Simulation summary

amorphous oxide of In and Ga in the atomic ratio 1:5, O atom (bonded to 1 In and 2 Ga at 1.83 to 2.19 Å), sample 5, generated by quenching, no defect introduced / r2SCAN (remark: such values missed their lab check; a learned potential made the glass) / C_Q(¹⁷O): 5.32 MHz / EFG tensor asymmetry: 0.64
amorphous indium gallium zinc oxide with an atomic ratio of In:Ga:Zn = 3:1:1, O atom (bonded to 3 In; to 3 In and 1 Ga without the defect; 1.97 Å from the defect) at an O vacancy (charge +2; the missing O was bonded to 2 In and 1 Ga; nearest metals Ga at 2.1 Å, In at 2.2 Å, In at 2.3 Å, In at 3.2 Å and Zn at 3.3 Å) / HSE06 on r2SCAN geometries (remark: such values missed their lab check; a learned potential made the glass; includes a lasting rearrangement of the glass) / C_Q(¹⁷O): 5.08 MHz